At the transition-state theory on optB88-vdW//r2SCAN+rVV10 level, the reaction O-[C3H9Si]* + AlCl3 → O-AlCl2* + [C3H9Si]Cl at a full inhibitor layer of (dimethylamino)trimethylsilane (bound by SiMe3(NMe2) + H* → SiC3H9* + C2H7N; 0.7 per nm²) on methylated a-SiO₂ (SiOCH model) with 2.8 Si-CH₃ and 1.4 OH per nm² (in-plane cell area 1.45 nm², pressure of the gas 10 Pa) (remark: not checked against measurements; one patch of a glass that a learned potential made; the slab may have a lower form; with estimated vibrations) shows an Arrhenius Ea of the reaction from the adsorbed state at 250 °C of 1.28 eV, a log10 of the rate constant from the adsorbed state in s⁻¹ at 250 °C of 0.7, a log10(k_−1/s⁻¹) for the reverse step at 250 °C of 1.4, an Arrhenius activation energy of the gaseous product's desorption step, 250 °C of 1.16 eV, a log10 k_des (k_des in s⁻¹) for the gaseous product at 250 °C of 8.1 and a decadic logarithm of the reaction probability per incident molecule at 250 °C of -6.2.